In2MgPb (P63/mmc) / MACE-MPA-0 (machine-learned potential) / C11: 33.68 GPa / C12: 34.58 GPa / C13: 25.79 GPa / C33: 49.89 GPa / C44: 0.57 GPa
bcc Co / DFT-PBE (remark: doubtful: the cell is unstable against strain in DFT) / C11: 193.7 GPa / C12: 212.0 GPa / C44: 139.6 GPa
AlMn (Pm-3m, No. 221) / PET-OMat-S (machine-learned potential) (remark: doubtful: the cell is unstable against strain in DFT) / C11: 149.1 GPa / C12: 149.4 GPa / C44: 118.5 GPa
cubic Ag2O (Pn-3m, No. 224) / DFT (r2SCAN) (remark: doubtful: the cell is unstable against strain in DFT) / C11: 84.19 GPa / C12: 82.86 GPa / C44: -0.85 GPa
AgLiO (P63/mmc, No. 194) / MACE-MPA-0 (machine-learned potential) / C11: -129.0 GPa / C12: 344.7 GPa / C13: 60.58 GPa / C33: 135.4 GPa / C44: 8.71 GPa
AgCu2Pt (P4/mmm, No. 123) / EAM (force field) (remark: doubtful: it relaxed to a cell whose proportions differ from the given one's by over 8%) / C11: 189.4 GPa / C12: 22.07 GPa / C13: 110.1 GPa / C33: 195.9 GPa / C44: 63.88 GPa
PtRu2Ta (Fm-3m, No. 225) / DFT-PBE (remark: doubtful: the cell is unstable against strain in DFT) / C11: 169.8 GPa / C12: 304.1 GPa / C44: 149.8 GPa
TaNbI8 (P422) / PET-OMat-S (machine-learned potential) (remark: doubtful: it relaxed to a cell whose proportions differ from the given one's by over 8%) / C11: 4.17 GPa / C12: 0.12 GPa / C13: 0.04 GPa / C33: 55.22 GPa / C44: 2.12 GPa
Co2RuSi (Fm-3m), on the lattice of Co2FeSi / PET-OMat-S (machine-learned potential) / C11: 166.3 GPa / C12: 347.6 GPa / C44: 64.41 GPa
AlAsN2 (P3m1, No. 156) / SevenNet-l3i5 (machine-learned potential) (remark: doubtful: it relaxed to a cell whose proportions differ from the given one's by over 8%) / C11: 204.9 GPa / C12: 94.15 GPa / C13: 33.53 GPa / C33: 221.6 GPa / C44: -7.19 GPa
Co3GeSi4 (R3) / MACE-MPA-0 (machine-learned potential) (remark: doubtful: it relaxed to a cell whose proportions differ from the given one's by over 8%) / C11: 103.8 GPa / C12: 252.6 GPa / C13: 127.2 GPa / C33: 168.4 GPa / C44: -22.18 GPa
Ag2InSn (P3m1) / SevenNet-0 (machine-learned potential) / C11: 44.87 GPa / C12: 48.47 GPa / C13: 47.36 GPa / C33: 79.56 GPa / C44: 9.03 GPa
ZnSnO2 (P4mm) / DFT (LDA) (remark: doubtful: the cell is unstable against strain in DFT) / C11: 104.0 GPa / C12: 95.23 GPa / C13: 9.29 GPa / C33: 20.39 GPa / C44: -7.71 GPa
RuSi2 (Fm-3m, No. 225), using the CoSi2 cell parameters / CHGNet 0.3.0 (machine-learned potential) / C11: 11.51 GPa / C12: 140.7 GPa / C44: -364.9 GPa
AsBiFeS (P4/nmm, No. 129) / SevenNet-l3i5 (machine-learned potential) / C11: 166.6 GPa / C12: 107.3 GPa / C13: 130.7 GPa / C33: 227.5 GPa / C44: 22.81 GPa
MoNi2 (I4/mmm, No. 139) / PET-OMat-S (machine-learned potential) / C11: 190.3 GPa / C12: 287.4 GPa / C13: 173.0 GPa / C33: 367.3 GPa / C44: 113.7 GPa